## oxygen-vacancy–sulfur complex near the interface of an amorphous HfO₂ film on amorphous In₃GaZn₂O₈, 0.5 Å into the amorphous In3GaZn2O8 from interface 1
HISS results
remark: one site in one model; includes a wider rearrangement of the stack; the same calculation in HSE06 missed its lab check
E(+6/0) − E_V, with E_V of amorphous In₃GaZn₂O₈: 2.07 eV

## O_i near the a-Al₂O₃/a-In₃GaZn₂O₈ interface, 2.3 Å into the amorphous Al2O3 from interface 1, bonded to 2 O at charge +2, bonded to 1 Al + 1 In + 1 Zn at charge -2
HSE06 results
remark: one site in one model; the glass itself may hold the carrier; not converged with the cell's size; its depth differs with its charge; this method missed its lab check
E(+2/+1) − E_V, with E_V of amorphous In₃GaZn₂O₈: 0.73 eV
E_CBM(a-In₃GaZn₂O₈) − ε(+2/+1): 1.54 eV
E(+2/+1) − E_V, with E_V of amorphous Al₂O₃: 0.55 eV
E_CBM(a-Al₂O₃) − ε(+2/+1): 4.88 eV